DFT results

Compound, Space group, System, Functional, Remark, Result
CaMgSc4O8, R3m, "Ti substituting for Sc (4-fold site), 1 in 16", MS1, -, net spin magnetisation per cell 1 μB; maximum local spin moment 0.838 μB
PbRb4Br6, "R-3c, #167", "neutral vacant bromine site (Va(Br)), simulation box of 44 atoms", r2SCAN+rVV10, -, net spin magnetisation per cell 1 μB; maximum local spin moment 0.351 μB
VRb2As2, "Ibam, #72", "niobium-on-vanadium substitution (Nb(V)), substitution level 1/6", r2SCAN+rVV10, -, net spin magnetisation per cell 6 μB; maximum local spin moment 1.567 μB
KCdCO3F, P-6c2, "neutral F vacancy, 42-atom cell", r2SCAN+rVV10, -, net spin magnetisation per cell 1 μB; maximum local spin moment 0.057 μB
SnMn4O8, "C2/m, #12", "neutral vacant oxygen site (Va(O)) (site 2 of 3), simulation box of 26 atoms", LDA, not the ground state, net spin magnetisation per cell 33.99 μB; maximum local spin moment 4.791 μB
Li2GeF6, "P42/mnm, #136", "lead-on-lithium substitution (Pb(Li)), substitution level 1/8", r2SCAN, -, net spin magnetisation per cell 1 μB; maximum local spin moment 0.248 μB
GaSF, "Pnnm, #58", "arsenic-on-sulfur substitution (As(S)), substitution level 1/8", TASK, -, net spin magnetisation per cell 1 μB; maximum local spin moment 0.454 μB
Ga3Fe, "P42/mnm, #136", "gold-on-gallium substitution (Au(Ga)) (2-fold site), dopant: Au, 4.17%", r2SCAN, doubtful, net spin magnetisation per cell 2 μB; maximum local spin moment 1.387 μB
FeTlF6, "R-3, #148", "neutral fluorine interstitial (F(i)), simulation box of 32 atoms", PBEsol, -, net spin magnetisation per cell 19 μB; maximum local spin moment 3.668 μB
Ga5NbSe9, "P1, #1", intermediate pair configuration, r2SCAN, -, net spin magnetisation per cell 4 μB; maximum local spin moment 1.228 μB; pair interaction energy (negative = attractive) -0.018 eV
Mo2Zn3O9, "P21/m, #11", "bismuth-on-molybdenum substitution (Bi(Mo)) (site 2 of 2), substitution level 1/4", PBEsol, -, net spin magnetisation per cell 0.999 μB; maximum local spin moment 0.189 μB
ZnN2O6, "Pa-3, #205", "germanium-on-nitrogen substitution (Ge(N)), substitution level 1/8", r2SCAN, -, net spin magnetisation per cell 1 μB; maximum local spin moment 0.120 μB
wolframite-type GaTaO4, P2/c, "Ir substituting for Ta, 1 in 4", r2SCAN+rVV10, -, net spin magnetisation per cell 2 μB; maximum local spin moment 0.920 μB
MgO2, Pa-3, "B substituting for O, 6.25% B", PBEsol+D3(BJ), -, net spin magnetisation per cell 1 μB; maximum local spin moment 0.112 μB
ZrTe, -, "neutral vacant tellurium site (Va(Te)) in a sheet, simulation box of 36 atoms", r2SCAN+D3(BJ)-ATM, doubtful, net spin magnetisation per cell 0.000 μB
CdCl2, -, "neutral vacant chlorine site (Va(Cl)) in a sheet, simulation box of 36 atoms", PBEsol, -, net spin magnetisation per cell 1 μB; maximum local spin moment 0.053 μB
K2LiBO3, P1, "N substituting for O (site 3 of 3), 1 in 18", WC, -, net spin magnetisation per cell 1 μB; maximum local spin moment 0.734 μB
WCaO4, "I41/a, #88", "scandium-on-tungsten substitution (Sc(W)), substitution level 1/8", r2SCAN+D3(BJ), -, net spin magnetisation per cell 3 μB; maximum local spin moment 0.608 μB
C3Se2Cl4, "P21/m, #11", "neutral vacant chlorine site (Va(Cl)) (site 3 of 3), simulation box of 36 atoms", rVV10, -, net spin magnetisation per cell 1 μB; maximum local spin moment 0.300 μB
NiAs-type BaO, -, "rubidium-on-barium substitution (Rb(Ba)), substitution level 1/18", r2SCAN, -, net spin magnetisation per cell 0.942 μB; maximum local spin moment 0.066 μB
Na5HCl4, "I4/mmm, #139", "neutral fluorine interstitial defect (F(i)), simulation box of 30 atoms", PBEsol, -, net spin magnetisation per cell 1 μB; maximum local spin moment 0.240 μB
MgCa3O4, "Pmmm, #47", "fluorine-on-oxygen substitution (F(O)) (site 2 of 3), substitution level 1/16", r2SCAN, "doubtful: the moment doesn't fit the electron count, so bands are partly filled on this k-mesh", net spin magnetisation per cell 0.528 μB; maximum local spin moment 0.031 μB
NbInO4, "P2/c, #13", "ruthenium-on-indium substitution (Ru(In)), substitution level 1/4", r2SCAN, -, net spin magnetisation per cell 1 μB; maximum local spin moment 0.712 μB
SrHOI, C2/m, "Rb substituting for Sr, 1 in 8", DD-r2SCANH, doubtful, net spin magnetisation per cell 0.500 μB; maximum local spin moment 0.201 μB
Ca4BiTe2Br, I4/mmm, "Sb substituting for Te, 1 in 10", PBEsol, doubtful, net spin magnetisation per cell 0.142 μB; maximum local spin moment 0.023 μB
Na3NpO4, Fmmm, -, MS-B86bl, -, net spin magnetisation per cell 8 μB; maximum local spin moment 2.177 μB
β-MoMgO4, -, "copper-on-molybdenum substitution (Cu(Mo)) (site 1 of 2), substitution level 1/4", LDA+U+SOC, -, net spin magnetisation per cell 3.001 μB; maximum local spin moment 0.805 μB; largest orbital moment magnitude on any atom 0.002 μB
Cu2AgPS4, "Pmn21, #31", "lead-on-copper substitution (Pb(Cu)), substitution level 1/8", r2SCAN+rVV10, -, net spin magnetisation per cell 1 μB; maximum local spin moment 0.224 μB
Al3Ga2P2Sb3, "R3m, #160", "neutral vacant gallium site (Va(Ga)) (site 1 of 2), simulation box of 40 atoms", PBEsol, doubtful, net spin magnetisation per cell 0.255 μB; maximum local spin moment 0.063 μB
3R-InAgO2, -, "tellurium-on-silver substitution (Te(Ag)), dopant: Te, 14.3%", r2SCAN, -, net spin magnetisation per cell 1 μB; maximum local spin moment 0.171 μB
SrCaSi, P31m, "Zn substituting for Si (next to 6 Ca and 3 Sr), 1 in 9", HSEsol, -, net spin magnetisation per cell 3.998 μB; maximum local spin moment 0.162 μB
CdHgSSe, Cm, "As substituting for S (site 1 of 4), 1 in 8", r2SCAN+D3(BJ)-ATM, doubtful, net spin magnetisation per cell 0.437 μB; maximum local spin moment 0.126 μB